[PBEsol on HSE06 geometries] monoclinic ZrO2, Nb–H complex (Nb_Zr–H_i), charge +1, spin 1/2, about C1 symmetry, nucleus: Nb with 7 O at 2.05 to 2.21 Å and 1 H at 2.34 Å, part of the defect and with the most spin (remark: transition-metal guests' couplings missed their lab check; much of the isotropic part may be the PAW potential's error; the PAW potential put a test molecule's isotropic part far off; the orbital term is left out, and may be large): ⁹³Nb isotropic hyperfine coupling constant = -139 MHz